First-principles data

binary-encounter-Bethe (BEB) theory on Hartree-Fock orbitals with an ωB97M-V threshold run on gaseous In(PH3), name: (phosphine)indium (remark: not checked against measurements) finished: electron-impact ionization rate coefficient (Maxwellian electrons, kT = 2 eV) = 3.5e-15 m³/s, electron-impact ionization rate coefficient (Maxwellian electrons, kT = 3 eV) = 1.2e-14 m³/s, electron-impact ionization rate coefficient (Maxwellian electrons, kT = 5 eV) = 3.9e-14 m³/s, electron-impact ionization rate coefficient (Maxwellian electrons, kT = 10 eV) = 1.2e-13 m³/s
LAK run on LuPt2B [P6_222], after r2SCAN structural relaxation finished: product ρλ of resistivity and mean free path (constant mean free path, along a) = 64.2 ×10⁻¹⁶ Ω m², product ρλ of resistivity and mean free path (constant mean free path, along c) = 53.0 ×10⁻¹⁶ Ω m², product ρλ of resistivity and mean free path (constant mean free path, from the conductivity's mean over directions) = 60.0 ×10⁻¹⁶ Ω m²
r2SCAN+rVV10 run on pristine (100) surface of TiN, inhibitor layer of methanesulfonic acid (bound by MeSO3H → CH3SO3* + ½ H2), in-plane cell area 1.78 nm² (remark: this method missed its lab check on layers' densities and losses) finished: saturation coverage (until sites run out or further molecules gain over 2.0 eV less than the first) = 5.6 molecules per nm²
RPBE on rescaled r2SCAN geometries run on Al3Sc (scandium trialuminide) [Pm-3m], isolated 0.61 nm thick (100) slab, 3 atomic layers, Al-terminated on both sides, T = 300 K, transport along [011] (remark: not checked against measurements) finished: ballistic conductance per width (Fermi level shifted by -0.2 eV) = 8.06 G₀/nm, ballistic conductance per width (Fermi level shifted by -0.1 eV) = 7.52 G₀/nm, ballistic conductance per width (Fermi level shifted by +0.1 eV) = 4.38 G₀/nm, ballistic conductance per width (Fermi level shifted by +0.2 eV) = 4.06 G₀/nm
transition-state theory on optB88-vdW//r2SCAN+rVV10 run on β-Si3N4(0001) surface terminated with 6.0 OH nm⁻² and 6.0 NH nm⁻², reaction OH* + EtOH → OEt* + H2O (EtOH = ethanol), supercell area 1.50 nm², p_gas = 10 Pa (remark: r2SCAN+rVV10 missed its lab check on sticking probabilities; the slab has a lower form) finished: log10 of the net rate per site in s⁻¹, ignoring competing reactions (150 °C) = -16.1, log10 of the net rate per site in s⁻¹, ignoring competing reactions (250 °C) = -13.1, log10 of the net rate per site in s⁻¹, ignoring competing reactions (350 °C) = -11.1, log10 of the net rate per site in s⁻¹, ignoring competing reactions (450 °C) = -9.6
transition-state theory on r2SCAN-D4//PBE0-D3(BJ) run on gas-phase reaction Ge(OtBu)2 → Ge(OH)(OtBu) + Me2C=CH2 (remark: not checked against measurements) finished: log10 of the high-pressure rate constant in s⁻¹ (200 °C) = -9.5, log10 of the high-pressure rate constant in s⁻¹ (300 °C) = -5.4, log10 of the high-pressure rate constant in s⁻¹ (400 °C) = -2.5
HSE06 on r2SCAN+rVV10 geometries run on Hf0.5Zr0.5O2 (polar orthorhombic Pca2₁) doped with Al on 6.25% of the cation sublattice and charge-balanced by vacancies on 1.56% of O sites, (111) film with ε_xx = ε_yy = -1% in the film plane, one Hf15Zr15Al2O63 SQS supercell, homogeneous reversal via space group Pbcm, O atoms traversing the cation planes (remark: not checked against measurements) finished: switching barrier = 163.5 meV per formula unit
HSE06 ΔSCF on r2SCAN+rVV10 geometries run on α-cristobalite SiO2(101) with 4.9 single silanols per nm², C atom (in C2H7HfO2S; bonded to 3 H and O; one of 2 alike) of the adsorbed product of the step O-Hf(OMe)3* + H2S → O-Hf(OMe)2(SH)* + MeOH (earlier: Hf(OMe)4 monomer binds at O-H and loses OMe as MeOH), coverage 0.61 per nm² (remark: its lab check passed, but had no case like this; the product may have lower forms) finished: core-level C 1s binding energy (from the vacuum level of the adsorbate-free surface, calibrated to one measured line) = 291.87 eV
transition-state theory on r2SCAN+rVV10 run on AlN(0001) with 0.75 ML NH2 + 0.25 ML NH3 on the surface Al atoms, reaction N-H* + MoO2Br2 → N-MoO2Br* + HBr, supercell area 1.00 nm², p_gas = 10 Pa (remark: this method missed its lab check on sticking probabilities; the adsorbed by-product has given its proton to another atom; the polar slab has an unscreened field) finished: log10 of the reverse rate constant in s⁻¹ (250 °C) = 11.4
r2SCAN run on amorphous indium gallium zinc oxide with an atomic ratio of In:Ga:Zn = 2:3:1, O atom (bonded to 1 In, 1 Ga and 2 Zn; 3.98 Å from the defect) at an O vacancy holding one H (charge -1; as H on metal; the missing O was bonded to 1 In and 2 Ga; nearest metals Ga at 2.0 Å, In at 2.1 Å, Ga at 2.2 Å, Ga at 2.6 Å and Ga at 3.4 Å) (remark: such values missed their lab check; a learned potential made the glass; it may ionize in a larger cell; metals trap two of the electrons, and in HSE06 such forms are almost never as stable as charge +1; the sign means little, as η is near 1) finished: quadrupole coupling C_Q of ¹⁷O = 3.00 MHz, field-gradient asymmetry η = 0.98
r2SCAN+rVV10 run on SF6 adsorbed on bare CoSi2(111), ending in a Si-Co-Si trilayer, coverage 0.91 per nm², intact (remark: not checked against measurements; at best metastable, as a reacted form is lower in r2SCAN+rVV10) finished: adsorption energy (negative if bound) = -0.22 eV
scalar-relativistic Hartree-Fock run on isolated H⁰–Ta⁰ atom pair, lowest state identified, atoms colliding head-on, vs. initial relative kinetic energy (remark: not checked against measurements) finished: distance of closest approach (at 300 eV) = 0.3664 Å, distance of closest approach (at 1000 eV) = 0.2215 Å, distance of closest approach (at 3000 eV) = 0.128 Å
r2SCAN+rVV10//rev-vdW-DF2 run on the reaction TaNCl4* → TaCl4* + N* on N-terminated ε-TaN(10-11) (remark: this method puts whole depositions too far uphill) finished: reaction energy (each species adsorbed separately) = -1.02 eV
PBE0-D3(BJ)//ωB97X-D3(BJ) run on the gas-phase dissociative ionization e⁻ + LiH → Li⁺ + H + 2 e⁻ (remark: not checked against measurements) finished: thermochemical threshold energy at 0 K = 7.73 eV
HSE06 on r2SCAN+rVV10 geometries run on B-substituted AlN in the rocksalt structure (B cation-site fraction 16.7%), stress-free, Al40B8N48 SQS supercell, one configuration (remark: the same calculation in r2SCAN+rVV10 missed its lab check) finished: energy relative to the wurtzite phase = 399.0 meV per formula unit
B2GP-PLYP-D3(BJ)//ωB97X-D3(BJ) run on gas-phase dissociative ionization e⁻ + Fe(CO)3(NCMe) → Fe(CO)2(NCMe) + CO⁺ + 2 e⁻, NCMe: acetonitrile (remark: not checked against measurements; spin-contaminated; a ground state's spin is unsure; an electronic state is unsure) finished: thermochemical threshold energy at 0 K = 16.01 eV